{"formula": "Ba3Au2Zn2P4 (barium gold zinc phosphide)", "sg": "No. 164", "case": "biaxial ε_∥ = -1%, (0001) plane", "xc": "MACE-MPA-0 (machine-learned potential)", "volume [Å^3/atom]": 24}
{"formula": "In5BP6", "sg": "C2/m", "case": "at 20 GPa", "xc": "GGA-PBEsol", "unit cell dimension a [Å]": 18.40, "b lattice parameter [Å]": 3.554, "unit-cell parameter c [Å]": 6.240, "density [g/cm^3]": 6.680, "mean NN distance [Å]": 2.340, "minimum first-shell coordination distance d_min of In [Å]": 2.506}
{"formula": "Hf4CuAu3Ge8 (hafnium copper gold germanide)", "sg": "No. 121", "xc": "PET-OMat-S (machine-learned potential)", "remark": "without LO-TO splitting", "highest Γ-point phonon frequency [1/cm]": 198}
{"formula": "Ag2ZnSiSSe3", "sg": "No. 8", "case": "biaxial ε_∥ = +2.4%, (001) plane", "xc": "r²SCAN", "strain energy [meV per atom]": 6.636, "⟨σ_∥⟩ (tension positive) [GPa]": 1.933}